## monoclinic ordered In₀.₅Ga₀.₅N [Cm], under uniaxial strain of -4.5% in the [001] direction, other dimensions fixed
DFT-PBEsol results
hole eff. mass (directional harmonic avg.): 0.229 m₀
total energy per atom referenced to zero strain: 23.53 meV per atom
uniaxial stress (tension positive): -12.51 GPa

## trigonal ordered Ge₀.₁₂₅Si₀.₈₇₅C [P3m1]
GFN1-xTB (tight binding) results
hole eff. mass (directional harmonic avg.): 0.987 m₀

## tetragonal ordered Cd₀.₅Zn₀.₅Se [P4̄m2]
DFT-r2SCAN results
hole eff. mass (directional harmonic avg.): 0.253 m₀

## ordered GaSe₀.₅S₀.₅, atomically thin sheet, uniaxial Δa/a0 = -1%, with a the shortest lattice vector
PW91 results
remark: doubtful
hole eff. mass (directional harmonic avg.): 2.354 m₀

## rhombohedral ordered Mg₀.₂Zn₀.₈O [R3m], pressurized to 5 GPa
DFT-PBEsol results
hole eff. mass (directional harmonic avg.): 0.565 m₀

## orthorhombic ordered Sn₀.₅Si₀.₅O₂ [Pmn2₁], biaxial ε∥ = -0.5%, (001) plane
PBE+D3 results
hole eff. mass (directional harmonic avg.): 1.598 m₀

## Sc2AlN3 [Immm], +3% biaxial strain in the (001) plane
DFT (LDA) results
hole eff. mass (directional harmonic avg.): 0.432 m₀
total energy per atom referenced to zero strain: 28.49 meV per atom
mean in-plane stress (negative in compression): 14.42 GPa

## fluorite HfO₂
DFT-PBE results
hole eff. mass (directional harmonic avg.): 0.731 m₀

## KInS2 [R-3m], -0.75% biaxial strain in the (0001) plane
DFT-PBEsol results
hole eff. mass (directional harmonic avg.): 0.644 m₀
total energy per atom referenced to zero strain: 0.940 meV per atom
mean in-plane stress (negative in compression): -0.817 GPa

## defect chalcopyrite CdGa₂Se₄, biaxial ε∥ = -1%, (001) plane
DFT-r2SCAN results
hole eff. mass (directional harmonic avg.): 0.350 m₀
total energy per atom referenced to zero strain: 0.875 meV per atom
mean in-plane stress (negative in compression): -0.448 GPa

## InS, atomically thin sheet, uniaxial strain εyy = +1.6%, y in-plane and ⊥ shortest lattice vector
PBE+D2 results
remark: doubtful
hole eff. mass (directional harmonic avg.): 3.591 m₀

## tetragonal LuPb₂NbO₆ [P4/mmm]
revPBE results
remark: doubtful
hole eff. mass (directional harmonic avg.): 0.806 m₀